DFT results

Crystal, Space group, Case, Functional, Remark, Result, expt.
NbRhSn, #216, -, r²SCAN+rVV10, -, calculated minimum direct band gap 1.16 eV, -
La5Sb4S, I4/m, -, r²SCAN+rVV10, -, bulk modulus 61 GPa, -
Ba5Sr4Ca4, #87, -, r²SCAN+rVV10, -, formation energy 0.00 eV/atom, -
CaLu2O4, #62, -, r²SCAN+rVV10, -, magnetic moment 0.00 Bohr magnetons per atom, -
Mg6SeS5, #12, -, DFT-HSE06, -, calculated minimum direct band gap 3.62 eV; calculated band gap including spin-orbit coupling 3.47 eV, -
tetragonal CaTiO3, -, -, DFT-HSE06, -, calculated minimum direct band gap 3.87 eV, "CaTiO3 (orthorhombic perovskite, Pnma): smallest direct gap = 3.5 eV (Gamma-Gamma, approximate)"
BaMg6Ga2 (001) surface, #123, -, DFT-r2SCAN, "on (001), next to Ba and Ga", "activation barrier E_a for H2(ads) dissociation calculated with the r2SCAN functional 0.33 eV; kinetic barrier to dissociative adsorption of H2 gas with the r2SCAN meta-GGA 0.263 eV; adsorption energy ΔE_ads of H2 dissociated into neighboring fragments, calculated with r2SCAN -0.13 eV; r²SCAN transition state energy for dissociative chemisorption of H2 0.26 eV", -
Hg2NiTeO6, R-3, -, r²SCAN+U+rVV10, -, bulk modulus 162 GPa, -
ZnIn2SnSb4, #121, -, "derived from HSE06, and from the study of doping limits (r²SCAN+rVV10, against HSE06's band edges)", -, Fermi energy range ΔE_F between the two doping limits 0.54 eV, -
Ac2Pt4Ge, #11, -, DFT-r2SCAN, -, ρ 13.88 g/cm³; energy above the lowest-energy combination of other phases 7 meV/atom; cohesive energy E_c 5.89 eV/atom; N(E_F) 0.46 per eV per atom, -
Ba2V2O7, P-1, Sn on V's site, "the study of a defect (r²SCAN, along one configuration coordinate)", -, full width at half height of the defect luminescence band at 300 K 0.54 eV; Huang-Rhys factor of the defect 18.5, -
LiBiSi2O6, #15, -, DFT-r2SCAN, -, V/N 11.6 Å3/atom, -
Mg8PdAl15O32, #166, -, DFT-r2SCAN, -, V/N 9.6 Å3/atom, -
NaCu6O8, #225, -, DFT-r2SCAN, -, magnetic moment 0.20 Bohr magnetons per atom, -
SrMg2N2, P-3m1, -, "the study of doping limits (r²SCAN, against HSE06's band edges)", -, n-type doping limit below the CBM 0.21 eV; VBM-referenced Fermi energy at the hole-doping limit 0.43 eV, -
La4Mg3In, #229, -, DFT-r2SCAN, -, ρ 4.93 g/cm³; energy above the lowest-energy combination of other phases 11 meV/atom; cohesive energy E_c 3.17 eV/atom; N(E_F) 1.06 per eV per atom, -
Na3Li, Immm, -, DFT-r2SCAN, -, bulk modulus 9 GPa, -
ZrP4O12, #60, -, DFT-r2SCAN, -, ρ 3.08 g/cm³; energy above the lowest-energy combination of other phases 25 meV/atom; cohesive energy E_c 5.69 eV/atom, -
Nb4N5, I4/m, interstitial N, DFT-r2SCAN, -, N binding energy (one added atom) -2.11 eV; volume occupied by a single inserted N atom 3.7 Å^3; change in total magnetic moment of the cell on adding one N atom 0.00 μB, -
TaFeSi, Pnma, no spin, DFT-r2SCAN, -, formation energy -0.48 eV/atom, -
MnHf3S8, #166, -, r²SCAN+rVV10, -, largest local moment 3.07 μB; μ_0M 0.00 T; magnetic energy difference ΔE = E_other − E_FM (lowest-energy other order) -11 meV per magnetic atom, -
Cr5N6, P63/mcm, interstitial Ga, DFT-r2SCAN, "with one Cr atom pushed out of its site, may include the filling of a band, with the framework broken", Ga binding energy (one added atom) -0.92 eV, -
CaPt3Ge, #99, -, DFT-r2SCAN, -, bulk modulus 138 GPa, -
perovskite-type LuRh3B (110) surface, -, -, DFT-PBEsol, -, electron work function 4.28 eV, -
Bi7Ta3O18, #12, -, DFT-r2SCAN, -, shear modulus of elasticity 53 GPa; modulus of elasticity in tension 132 GPa, -
TiPdGe (112) surface, #62, -, DFT-r2SCAN, -, electron work function 4.56 eV, -
Mo9NiSi6 (210) surface, #121, non-spin-polarized, DFT-r2SCAN, -, electron work function 4.40 eV, -
Mg2FeIr5B2, #127, -, DFT-r2SCAN, -, largest local moment 3.26 μB; μ_0M 0.00 T; Fermi-level spin polarization magnitude 0.00 %; magnetic energy difference ΔE = E_other − E_FM (lowest-energy other order) -28 meV per magnetic atom, -
CoAl6Sn2, #189, -, DFT-PBEsol, -, bulk modulus 78 GPa, -
Pd4GeSb (013) surface, #62, -, RPBE, -, electron work function 4.40 eV, -
MgIr2P2, #154, -, DFT-HSE06, -, calculated minimum direct band gap 0.57 eV; calculated band gap including spin-orbit coupling 0.15 eV, -
ScPdAg2 (112) surface, #139, -, DFT-r2SCAN, -, surface energy 1.28 J m⁻², -